1. amorphous InZnO_x (In/Zn = 1/1), In atom (neighbours O at 2.10, 2.14, 2.20, 2.23, 2.26 and 2.39 Å; nearest metal Zn at 2.89 Å; 5.44 Å from the defect) at an O vacancy holding one H (charge 0; as H on metal; the missing O was bonded to 1 In and 2 Zn; nearest metals Zn at 1.8 Å, Zn at 1.9 Å, In at 2.7 Å, Zn at 3.2 Å and Zn at 3.7 Å): HSE06 on r2SCAN geometries (remark: not checked against measurements; a learned potential made the glass; this method's Ga and In couplings were 30 to 70% too small in two measured radicals; the isotropic part lacks core polarization; this form is never the stable one in HSE06) isotropic ¹¹⁵In hyperfine coupling 43.8 MHz, principal ¹¹⁵In hyperfine value (smallest in size) 42.6 MHz, principal ¹¹⁵In hyperfine value (middle in size) 43.1 MHz, principal ¹¹⁵In hyperfine value (largest in size) 45.6 MHz